Compound, System, Functional, Remark, Mo 3d5/2 XPS peak position on a Fermi-referenced binding-energy scale calibrated with one measured line [eV], ΔBE(Mo 3d5/2) vs. the substrate peak [eV], Initial-state component of the Mo 3d5/2 binding energy shift with respect to the substrate line [eV], Mo 3d5/2 final-state shift vs. the substrate line [eV]
bare Mo(110) slab, "surface Mo atom (bonded to 10 Mo, and to 2 C of the adsorbate; 0.1 Å above the adsorbate-free surface's top heavy atom) beside intact adsorbed C2H4, coverage 0.89 per nm²", r²SCAN ΔSCF on r²SCAN+rVV10 geometries, "at best metastable, as a reacted form is lower", 227.82, -0.07, 0.02, -0.09